Computed values

calcium silicon nitride (CaSiN2) (space group #33), P-for-N substitution (P(N)) (site 1 of 2), 1 out of 16 / PBEsol / ΔE_sub: 2.42 eV